Simulation summary

With PBEsol on r2SCAN+rVV10 geometries, we obtain for perovskite-type BaSnO<sub>3</sub> ((001) film at 0% biaxial strain, space group Pm-3m, pseudocubic axes a ≤ b) (remark: not checked against measurements) an average barium Born charge along a of 2.77 e, an average Born effective charge of Ba along the b axis of 2.78 e, a mean Ba Born charge Z* parallel to the c axis of 2.78 e, an average tin Born charge along a of 4.44 e, an average Born effective charge of Sn along the b axis of 4.44 e and a mean Sn Born charge Z* parallel to the c axis of 4.44 e.

Calculations on Ruddlesden-Popper-type Ba<sub>2</sub>ZrO<sub>4</sub> (stress-free, space group I4/mmm, the ideal Ruddlesden-Popper cell's axes a ≤ b) with PBEsol on r2SCAN+rVV10 geometries (remark: not checked against measurements; functionals give different space groups) yield an average barium Born charge along a of 2.54 e, an average Born effective charge of Ba along the b axis of 2.54 e, a mean Ba Born charge Z* parallel to the c axis of 3.01 e, an average zirconium Born charge along a of 5.92 e, an average Born effective charge of Zr along the b axis of 5.92 e and a mean Zr Born charge Z* parallel to the c axis of 5.16 e.